When AlIn$_3$P$_4$ (Amm2) (+2% uniaxial strain along [010]) is calculated with GGA-PBE, the unit-cell parameter a is 4.128 Å, the lattice parameter b is 8.427 Å, the cell parameter along the c axis is 11.56 Å, the D$_{calc}$ is 4.089 g cm⁻³, the average distance from each atom to its closest neighbor is 2.489 Å and the minimum first-shell distance around Al is 2.428 Å.